DFT results

| crystal | symmetry | method | in-plane strain for the best simple symmetry-conserving match to the nickel (001) substrate [%] |
|---|---|---|---|
| IrCrO4 | I4_1md, No. 109 | r2SCAN | 22.3 |